Simulation summary

Ru adatom on Ta(100) / r2SCAN+rVV10 / distance to the nearest Ta atom (at the easiest hop's saddle) 2.33 Å / height above the clean surface's outermost atom (at the easiest hop's saddle) 0.93 Å / Bader charge (at the easiest hop's saddle) -1.16 e / magnitude of its Hirshfeld spin moment (at the easiest hop's saddle) 0.34 μB